First-principles data

According to a learned potential, on a structure that the potential relaxed and DFT didn't, SbBO4 in Cmcm has an equilibrium volume V_0 from ML force field relaxation only (no DFT relaxation) of 9.71 Å³ per atom, a MLIP formation energy (MLIP-relaxed structure, no DFT relaxation) of -1.934 eV per atom and a ML-potential decomposition energy (negative if stable, structure relaxed by the potential and not by DFT) of 68 meV per atom.